First-principles data

When orthorhombic ZnFr2Ge (Cmcm, No. 63) is calculated with r2SCAN, the Zn 3d orbital occupancy per atom is 10, the centre of gravity of the occupied Zn 3d states with respect to the top of the valence band is -7.12 eV, the Ge 4s orbital occupancy per atom is 1.7, the centre of gravity of the occupied Ge 4s states with respect to the top of the valence band is -7.53 eV, the Ge 4p orbital occupancy per atom is 4.1 and the centre of gravity of the occupied Ge 4p states with respect to the top of the valence band is -1.27 eV. We ran r²SCAN+rVV10 on monoclinic SbO2H5Cl6 (C2/c, No. 15) and found that its Sb 5s orbital occupancy per atom is 1.3, its centre of gravity of the occupied Sb 5s states with respect to the top of the valence band is -10.14 eV, its Sb 5p orbital occupancy per atom is 1.4, its centre of gravity of the occupied Sb 5p states with respect to the top of the valence band is -3.94 eV, its O 2p orbital occupancy per atom is 4.9 and its centre of gravity of the occupied O 2p states with respect to the top of the valence band is -5.15 eV. We ran r2SCAN on AcInTeO6 (P-31c) and found that its Ac 5f orbital occupancy per atom is 0.4, its centre of gravity of the occupied Ac 5f states with respect to the top of the valence band is -1.96 eV, its Te 5s orbital occupancy per atom is 0.7, its centre of gravity of the occupied Te 5s states with respect to the top of the valence band is -8.65 eV, its Te 5p orbital occupancy per atom is 1.3 and its centre of gravity of the occupied Te 5p states with respect to the top of the valence band is -4.71 eV. We ran r²SCAN+rVV10 on orthorhombic NpOCl2 (Immm, No. 71) and found that its Np 6d orbital occupancy per atom is 1.4, its centre of gravity of the occupied Np 6d states with respect to the top of the valence band is -3.99 eV, its Np 5f orbital occupancy per atom is 3.9, its centre of gravity of the occupied Np 5f states with respect to the top of the valence band is -0.95 eV, its O 2p orbital occupancy per atom is 4.5 and its centre of gravity of the occupied O 2p states with respect to the top of the valence band is -3.56 eV. We ran r2SCAN on orthorhombic BiCo2Sc6 (Immm, No. 71) and found that its Sc 3d orbital occupancy per atom is 1.9, its occupied Sc 3d band centre relative to EF is -1.57 eV, its Co 3d orbital occupancy per atom is 8.0, its occupied Co 3d band centre relative to EF is -1.88 eV, its Bi 6s orbital occupancy per atom is 1.7 and its occupied Bi 6s band centre relative to EF is -11.92 eV. We ran r2SCAN on orthorhombic GaZn2RhCa (Imm2, No. 44) and found that its Rh 4d orbital occupancy per atom is 8.7, its occupied Rh 4d band centre relative to EF is -2.27 eV, its Zn 3d orbital occupancy per atom is 10, its occupied Zn 3d band centre relative to EF is -7.53 eV, its Ga 4s orbital occupancy per atom is 1.5 and its occupied Ga 4s band centre relative to EF is -6.69 eV. When ZrTi6Sb6 (P6/mmm) is calculated with r2SCAN, the Sb 5p orbital occupancy per atom is 3.6 and the occupied Sb 5p band centre relative to EF is -3.85 eV. We ran r2SCAN on rhombohedral Au2Nb3Ti3 (R32, No. 155) and found that its Ti 3d orbital occupancy per atom is 2.9, its occupied Ti 3d band centre relative to EF is -1.48 eV, its Nb 4d orbital occupancy per atom is 4.4, its occupied Nb 4d band centre relative to EF is -1.81 eV, its Au 5d orbital occupancy per atom is 9.4 and its occupied Au 5d band centre relative to EF is -5.64 eV.